Simulation summary

Within r2SCAN+rVV10//rev-vdW-DF2, the elementary step Al(CH3)F2* + * → AlF2* + CH3* on Rh(211) (remark: the same calculation in rev-vdW-DF2 missed its lab check; the slab's lower magnetic state isn't used) is found to have an activation energy from the adsorbed reactant of 0.01 eV and an apparent activation barrier, referenced to the gas-phase reactant of -2.29 eV.
Within optB88-vdW//rev-vdW-DF2, the elementary step Al(CH3)2Cl* + * → Al(CH3)Cl* + CH3* on Ni(111) (remark: the same calculation in rev-vdW-DF2 missed its lab check; a bond is so stretched that an adsorbate may be little more than its pieces; a pose with a barely broken bond is lower; it probably has a faster way to split) is found to have an activation energy from the adsorbed reactant of 0.00 eV.
the surface step SiH3Cl(ads) → SiH3(ads) + Cl(ads) on CsCl-structured RuSi(110) with mixed Ru/Si termination was studied in RPBE//rev-vdW-DF2 (remark: the saddle has no imaginary mode on a rigid slab; it probably has a faster way to split), where its activation energy from the adsorbed reactant equals 1.01 eV and its apparent activation barrier, referenced to the gas-phase reactant equals 0.08 eV.
Within rev-vdW-DF2, *Ti(C2H5)Cl3 → *TiCl3 + *C2H5 on the Al-terminated (110) facet of Al3Ti (remark: this method missed its lab check) is found to have an activation energy from the adsorbed reactant of 0.67 eV.
the reaction CH2C(O)CC(C)O* → CH2C(C)O* + CCO* on Mo(110) was studied in r2SCAN+rVV10//rev-vdW-DF2 (remark: the same calculation in rev-vdW-DF2 missed its lab check), where its activation energy from the adsorbed reactant equals 0.83 eV.
Ti(NH)Br4(ads) → Ti(NH)Br3(ads) + Br(ads) on TiN(100) with mixed N/Ti termination was studied in r2SCAN+rVV10//rev-vdW-DF2 (remark: the same calculation in rev-vdW-DF2 missed its lab check), where its activation energy from the adsorbed reactant equals 0.39 eV.
the reaction Ti(CH3CH(CH2)CH3)F3* → TiF3* + CH3CH(CH2)CH3* on Al-terminated γ-TiAl(110) was studied in optB88-vdW//rev-vdW-DF2 (remark: the same calculation in rev-vdW-DF2 missed its lab check), where its activation energy from the adsorbed reactant equals 0.99 eV.
bond scission in adsorbed SiHSiH to give 2 SiH* on Ru(10-15) was studied in r2SCAN+rVV10//rev-vdW-DF2 (remark: the same calculation in rev-vdW-DF2 missed its lab check; an adsorbate has partly split), where its activation energy from the adsorbed reactant equals 1.00 eV.
Within rev-vdW-DF2, SiF4* → SiF3* + F* on Ir(211) (remark: this method missed its lab check) is found to have an activation energy from the adsorbed reactant of 0.72 eV and an apparent activation barrier, referenced to the gas-phase reactant of 0.48 eV.
Within RPBE//rev-vdW-DF2, dissociation of adsorbed SiH4 into SiH3* and H* on Si-terminated TaSi2(10-12) is found to have an activation energy from the adsorbed reactant of 0.07 eV and an apparent activation barrier, referenced to the gas-phase reactant of -0.13 eV.
Within RPBE//rev-vdW-DF2, the reaction AlCl2* → AlCl* + Cl* on Co(0001) is found to have an activation energy from the adsorbed reactant of 0.08 eV.
the reaction CH3CH2C* → CH3CHC* + H* on Ni-terminated δ-Ni2Si(100) (axes b < a < c) was studied in rev-vdW-DF2 (remark: this method missed its lab check), where its activation energy from the adsorbed reactant equals 0.38 eV.
dissociation of adsorbed SiCl3I into SiCl2I* and Cl* on Si-terminated CoSi2(111) was studied in rev-vdW-DF2 (remark: this method missed its lab check), where its activation energy from the adsorbed reactant equals 1.09 eV and its apparent activation barrier, referenced to the gas-phase reactant equals 0.61 eV.
dissociation of adsorbed SiH3Br into SiH2Br* and H* on Si-terminated Mo5Si3(110) was studied in RPBE//rev-vdW-DF2 (remark: the barrier may be too low, as DFT didn't follow the whole path; it probably has a faster way to split), where its activation energy from the adsorbed reactant equals 0.00 eV and its apparent activation barrier, referenced to the gas-phase reactant equals -0.55 eV.
the dissociation of SiBr2Cl* into SiBr2* and Cl* on Si-terminated hexagonal MoSi2(10-11) was studied in rev-vdW-DF2 (remark: this method missed its lab check; the surface itself rearranges), where its activation energy from the adsorbed reactant equals 0.32 eV.
Within r2SCAN+rVV10//rev-vdW-DF2, the reaction CH3C(CH2)CH3* → CH3C(CH2)CH2* + H* on Si-terminated Mo3Si(110) (remark: the same calculation in rev-vdW-DF2 missed its lab check) is found to have an activation energy from the adsorbed reactant of 0.62 eV and an apparent activation barrier, referenced to the gas-phase reactant of -0.03 eV.
Within RPBE//rev-vdW-DF2, the elementary step cyclo[C(CH2CH3)(SiCl)CHCHCHCH]* → C5H4Et* + SiCl* on the NiSi(111) surface terminated by both nickel and silicon (remark: the surface itself rearranges) is found to have an activation energy from the adsorbed reactant of 0.66 eV.
Within r2SCAN+rVV10//rev-vdW-DF2, dissociation of adsorbed SiH3 into SiH2* and H* on Si-terminated NbSi2(10-12) (remark: the same calculation in rev-vdW-DF2 missed its lab check) is found to have an activation energy from the adsorbed reactant of 0.20 eV.
the reaction Cu(C2H4)* → Cu* + C2H4* on Cu(111) was studied in optB88-vdW//rev-vdW-DF2 (remark: the same calculation in rev-vdW-DF2 missed its lab check), where its activation energy from the adsorbed reactant equals 0.73 eV.
*SiFN(CH3)2 → *N(CH3)2 + *SiF on the Si-terminated (111) facet of NiSi2 was studied in r2SCAN+rVV10//rev-vdW-DF2 (remark: the same calculation in rev-vdW-DF2 missed its lab check), where its activation energy from the adsorbed reactant equals 0.65 eV.
scission of the bond between Al and CH3CH(CH2)CH3 in Al(CH3CH(CH2)CH3)2(acac)* giving Al(CH3CH(CH2)CH3)(acac)* + CH3CH(CH2)CH3* on the Al/Ir-terminated IrAl(110) slab (acac: acetylacetonate) was studied in optB88-vdW//rev-vdW-DF2 (remark: the same calculation in rev-vdW-DF2 missed its lab check; DFT didn't follow the whole path), where its activation energy from the adsorbed reactant equals 0.47 eV and its apparent activation barrier, referenced to the gas-phase reactant equals -1.51 eV.
Within rev-vdW-DF2, fluorine transfer to the surface (TiF4* → TiF3* + F*) on Si-terminated C54-TiSi2(111) with an initial Ti adatom density of 17.6 nm⁻² (cell cross-section 1.36 nm^2) (remark: this method missed its lab check on clean surfaces' barriers; the program warned about an electronic state; the saddle has no imaginary mode on a rigid slab) is found to have an activation energy from the adsorbed reactant of 0.12 eV.
ring ligand detachment from adsorbed Sc(cyclo[CCHCHCHCH]) to form Sc* and cyclo[CCHCHCHCH]* on the mixed Al–Sc termination of Al3Sc(111) was studied in r2SCAN+rVV10//rev-vdW-DF2 (remark: the same calculation in rev-vdW-DF2 missed its lab check; the saddle has no imaginary mode on a rigid slab; the program warned about an electronic state; a much lower path may exist; DFT didn't follow the whole path), where its activation energy from the adsorbed reactant equals 2.02 eV.